First-principles data

We ran the RPA on the volume (on r²SCAN's orbitals) on PuCmFe$_{4}$ (R$\bar{3}$m) and found that its V$_{RPA}$ is 16.07 Å³/atom.

When Mn$_{6}$CaSiO$_{12}$ (I4$_{1}$/acd) is calculated with r²SCAN+U, the bulk modulus K is 181 GPa.

When the (111) surface plane of AlFeMnNb (F$\bar{4}$3m) is calculated with r²SCAN, the E$_{surf}$ is 2.24 J/m2.

We ran r²SCAN+rVV10 on SnInSiN$_{3}$ (Pnma) and found that its ΔE$_{f}$ is -0.48 eV per atom.

We ran r²SCAN on LiTcO4 (P21/c) and found that its D$_{calc}$ is 3.35 g/cm3, its energy relative to competing phases is -168 meV per atom and its cohesive energy (E$_{coh}$) is 4.99 eV per atom.

When La2SiO5 (C2/c) is calculated with r²SCAN, the total magnetic moment per atom is 0.00 Bohr magnetons per atom.

We ran r²SCAN on AlMn$_{4}$Ti$_{4}$ (R$\bar{3}$) and found that its G is 52 GPa and its E-modulus is 119 GPa.

We ran r²SCAN on Co$_{2}$O$_{5}$P (P4$_{1}$22) and found that its maximum altermagnetic splitting ΔE$_{max}$ is 0.38 eV, its avg. altermagnetic splitting ΔE$_{avg}$ is 0.070 eV and its stabilization energy of the best altermagnetic state over the best non-altermagnetic state is 39.1 meV per magnetic atom.

When AlGaNi$_{2}$S$_{5}$ (P3m1) is calculated with r²SCAN+rVV10, the D$_{calc}$ is 3.83 g/cm3, the energy relative to competing phases is 8 meV per atom and the cohesive energy (E$_{coh}$) is 4.36 eV per atom.

We ran PBEsol+DMFT at 600 K with a fixed double counting on Pd$_{6}$NiB (R$\bar{3}$) (double counting: fixed, bands: pbesol, kelvin: 600) and found that its magnetic-ion share of the DMFT DOS at the gap edge where that share is smaller (0 if gapless or if a wide band sets the gap) is 0.00 %.

When Fe$_{2}$Co$_{3}$Ba$_{3}$O$_{12}$ (Ia$\bar{3}$d) is calculated with r²SCAN+U, the G is 55 GPa and the E-modulus is 142 GPa.

When NaAlC$_{2}$O$_{6}$ (R$\bar{3}$) is calculated with G0W0 with the Bethe-Salpeter equation (from r²SCAN) (remark: estimated for the indirect exciton, with the direct one at 6.27 eV), the calculated E$_{g}$^opt (G0W0+BSE) is 5.70 eV.

When V$_{2}$O$_{5}$ (P2$_{1}$/c) is calculated with HSE06, the calculated E$_{gap}$ is 2.48 eV. Experimentally, V2O5 (orthorhombic, Pmmn) has an optical gap of 2.2 eV (single crystal, optical absorption edge).

We ran r²SCAN on GaFeBaO$_{4}$ (Cmc2$_{1}$) and found that its calculated E$_{gap}$ is 2.70 eV.

When Be$_{4}$Ni$_{3}$Co (R3) is calculated with r²SCAN, the average volume per atom is 9.0 Å³/atom.

When Ca2FeNbO6 (C2/c) is calculated with r²SCAN, the average volume per atom is 11.7 Å³/atom.